Computed values

* orthorhombic LaCu (Cmcm): r2SCAN energy of formation -0.15 eV/atom